Computed values

With HSE06 on r2SCAN geometries, we obtain for an H atom (neighbours Ga at 1.69 Å (which has 4 O), In at 1.91 Å (3 O); nearest O at 2.60 and 2.64 Å) at an O vacancy holding one H (charge 0; as H on metal; the missing O was bonded to 2 In and 1 Zn; nearest metals Zn at 1.9 Å, In at 1.9 Å, In at 2.9 Å, In at 2.9 Å and Ga at 3.2 Å) in amorphous InGaZnO_x (In/Ga/Zn molar ratio 4/2/3) (remark: not checked against measurements; a learned potential made the glass; this form is never the stable one in HSE06) a Fermi contact term of the ¹H hyperfine interaction of 142 MHz, a smallest-magnitude principal value of the ¹H hyperfine tensor of 136 MHz, a principal hyperfine parameter A_ii of ¹H (second largest in magnitude) of 138 MHz and a principal value of A(¹H) with the largest magnitude of 152 MHz.